Calculated properties

According to HSE06, LaTeF (space group P6_3/mmc, No. 194) has a calculated min. direct gap of 1.62 eV.